Calculated properties

ordered Cu3Sn0.5Ge0.5 (P4/mmm, No. 123) was studied in r²SCAN, where its calculated density equals 9.000 g/cm³, its mean nearest-neighbor separation equals 2.602 Å, its unit-cell edge length a equals 3.767 Å, its unit cell dimension c equals 7.444 Å and its ⟨d⟩ from the Sn site to its 12 NNs equals 2.699 Å.